DFT (r2SCAN) gives WO3 in P21/c (remark: doubtful: it includes the strain energy of another functional's geometry) a formation energy of -2.3 eV per atom. Experimentally, WO3 (monoclinic, P21/c) has a formation enthalpy of -842.7 kJ/mol (298 K).
MACE-MPA-0+D3(BJ) (machine-learned potential) predicts that Sc4Y3N7 in R-3m (R-3m ordering, 29% unlike pairs) has a formation energy of -2.0 eV per atom.
AM05 predicts that PbSi9 in I-4 (remark: doubtful: it includes the strain energy of another functional's geometry) has a formation energy of 0.1 eV per atom.
MACE-MPA-0 (machine-learned potential) predicts that Hf2GeSiO8 in Cmmm has a formation energy of -2.9 eV per atom.
DFT (r2SCAN) gives WSiC2 in P3m1 a formation energy of 0.1 eV per atom.
optB88-vdW predicts that LiCuClBr in P3m1 has a formation energy of -1.2 eV per atom.
PET-OMat-S (machine-learned potential) predicts that SnTi3C4 in P-43m has a formation energy of 0.1 eV per atom.
PET-OMat-S (machine-learned potential) predicts that AgTiAl2 in P-6m2 has a formation energy of -0.2 eV per atom.
DFT (PBEsol) gives ordered W0.5Mo0.5Al5 in P312 a formation energy of -0.2 eV per atom.
MACE-MPA-0 (machine-learned potential) predicts that ordered Li3OCl0.5I0.5 in P4/mmm has a formation energy of -1.7 eV per atom.
PET-OMat-S (machine-learned potential) predicts that Na2Cu2SeTe in P4mm has a formation energy of -0.5 eV per atom.
LAK gives SnGe in P63mc a formation energy of 0.1 eV per atom.
DFT (PBE) gives Ge2Ga2Te5 in P-3m1 (remark: doubtful: it includes the strain energy of another functional's geometry) a formation energy of -0.1 eV per atom.
DFT-LDA predicts that PtTiSe4 in P2/m (remark: doubtful: it includes the strain energy of another functional's geometry) has a formation energy of -0.7 eV per atom.
DFT (r2SCAN) predicts that PtV3Si4 in Pm (remark: doubtful: it includes the strain energy of another functional's geometry) has a formation energy of -0.3 eV per atom.
MS2 gives Ir3RhO8 in Cmmm (remark: doubtful: it includes the strain energy of another functional's geometry) a formation energy of -0.8 eV per atom.
PW91 gives PdPtCl8 in Imm2 (remark: doubtful: it includes the strain energy of another functional's geometry) a formation energy of -0.3 eV per atom.
DFT-LDA gives BeSiAs2 in R3m a formation energy of -0.1 eV per atom.
DFT (PBEsol) gives CoMgAsCl in P3m1 a formation energy of 0.0 eV per atom.
optB86b-vdW predicts that MnCo2Fe3 in P-3m1 (remark: doubtful: it includes the strain energy of another functional's geometry) has a formation energy of 0.1 eV per atom.
r2SCAN+rVV10 predicts that AlCuRe2 in Pmmm (remark: doubtful: it includes the strain energy of another functional's geometry) has a formation energy of 0.2 eV per atom.
DFT (r2SCAN) predicts that SrAl2NbO6 in I-42m has a formation energy of -2.9 eV per atom.
DFT (PBE) predicts that Ga4Ni9Cr3 in Pm-3m has a formation energy of -0.2 eV per atom.
DFT (PBE) gives PdNi3Si4 in Pm a formation energy of -0.5 eV per atom.